## bare Mo(110) substrate, ordered monolayer of the thiol C12H10S (R-SH → RS* + ½ H2, R = biphenyl-4-yl)
r2SCAN+rVV10 on rev-vdW-DF2 geometries results
remark: this kind of calculation missed its lab check
packing density with the lowest energy per molecule (out of 3.58, 4.09 and 4.77): 3.58 molecules/nm²

## bare Cu(111) substrate, ordered monolayer of the phosphonic acid C2H7O3P (R-PO(OH)2 → RPO3H* + ½ H2, R = ethyl)
r2SCAN+rVV10 on rev-vdW-DF2 geometries results
remark: this kind of calculation missed its lab check
packing density with the lowest energy per molecule (out of 3.64, 4.55 and 5.21): 4.55 molecules/nm²

## bare (001) surface of the monoclinic polymorph of WO<sub>3</sub>, ordered monolayer of the phosphonic acid C12H27O3P (R-PO(OH)2 → RPO3H* + H*, R = dodecyl, H* on a surface anion)
rev-vdW-DF2 results
remark: this kind of calculation missed its lab check; at one density or more, protons moved, so the layer isn't quite the equation's product
packing density with the lowest energy per molecule (out of 1.84 and 3.69): 1.84 molecules/nm²

## TiO<sub>2</sub>(101) (anatase, clean surface), ordered monolayer of the thiol C12H26S (R-SH → RS* + H*, R = dodecyl, H* on a surface anion)
optB88-vdW on rev-vdW-DF2 geometries results
remark: this kind of calculation missed its lab check; at one density or more, protons moved, so the layer isn't quite the equation's product
packing density with the lowest energy per molecule (out of 2.58, 3.45 and 5.17): 2.58 molecules/nm²

## bare (-111) surface of the monoclinic polymorph of HfO<sub>2</sub>, ordered monolayer of the thiol C10H5F17S (R-SH → RS* + H*, R = 1H,1H,2H,2H-perfluorodecyl, H* on a surface anion)
rev-vdW-DF2 results
remark: this kind of calculation missed its lab check; at one density or more, protons moved, so the layer isn't quite the equation's product
packing density with the lowest energy per molecule (out of 2.29 and 3.44): 2.29 molecules/nm²

## bare Ru(0001) substrate, ordered monolayer of the thiol C11H25NS (R-SH → RS* + ½ H2, R = 11-aminoundecyl)
rev-vdW-DF2 results
remark: this kind of calculation missed its lab check
packing density with the lowest energy per molecule (out of 3.97, 4.54 and 5.29): 3.97 molecules/nm²

## hydroxylated α-quartz SiO<sub>2</sub>(0001) (9.7 geminal silanols/nm²), ordered monolayer of the aminosilane C14H16F17NSi (O-H* + R-SiMe2(NMe2) → O-SiMe2R* + HNMe2, R = 1H,1H,2H,2H-perfluorodecyl)
r2SCAN+rVV10 on rev-vdW-DF2 geometries results
remark: this kind of calculation missed its lab check
packing density with the lowest energy per molecule (out of 1.95, 2.44 and 3.25): 1.95 molecules/nm²

## bare Cu<sub>2</sub>O(111) surface, ordered monolayer of the carboxylic acid C19H38O2 (R-COOH → RCOO* + H*, R = octadecyl, H* on a surface anion)
optB88-vdW on rev-vdW-DF2 geometries results
remark: this kind of calculation missed its lab check; a non-stoichiometric surface may be more stable; at one density or more, not every molecule is bonded to the surface; at one density or more, protons moved, so the layer isn't quite the equation's product; at one density or more, includes a rearrangement of the surface
packing density with the lowest energy per molecule (out of 3.23 and 4.84): 3.23 molecules/nm²